First-principles data

Formula & Space group & Method & Remark & Conduction-band effective mass [m₀] \\
\hline
GaAl3Sb2As2 & Pmm2 & r²SCAN & doubtful & 0.13 \\
HfRuBr6 & P-31m & TM & - & 1.76 \\
Li2MgHfSe4 & P2/m & r²SCAN & doubtful & 0.44 \\
Cd3GeI8 & R-3m & DFT-LDA & - & 0.40 \\
Ga7AlS8 & P3m1 & rVV10 & - & 0.19 \\
Lu2TaNbO8 & I-4 & DFT-LDA & - & 2.75 \\
In2AlGaSe6 & P1 & MS2 & - & 0.20 \\
MgAl2Se4 & I-42m & GGA-PBEsol & - & 0.18 \\